cyclo[C(CHCH2)CCCHCH] adsorbed on Si-terminated NiSi2(111) was studied in RPBE//rev-vdW-DF2 (remark: the same calculation in rev-vdW-DF2 missed its lab check), where its energy of formation from CH4(g) and H2(g) equals 10.30 eV. Within r²SCAN+rVV10, an α-In2Se3-type monolayer of In2S3 (at -4% biaxial strain, in a form with sixfold metals and the middle anion moved towards a lower metal, on the polar form's lattice) (remark: not checked against measurements) is found to have an energy relative to the polar phase of -144.36 meV per 5-atom cell. the (111)-plane intrinsic stacking fault in a random Ga0.25Al0.75As solid solution with the zinc blende structure (without segregation) was studied in HSE06 on r²SCAN geometries (remark: the same calculation in r2SCAN missed its lab check), where its γSF equals 27.2 mJ/m². Within ωB97X-D3(BJ), the gas-phase ligand exchange Ru(EtCp)2 + AlH3 → RuH(EtCp) + AlH2(EtCp) is found to have a r(Ru–H) for the bond formed in the first product of 1.66 angstrom, a Mayer bond order of the new Ru-H bond in the first product of 0.91, a q_Hirshfeld(Ru) in product 1 of 0.29 e, an Al-C distance (new bond, second product) of 2.22 angstrom, a Mayer bond order of the second product's new aluminum–carbon bond of 1.87 and a charge on the aluminum centre in the second product by Hirshfeld partitioning of 0.39 e.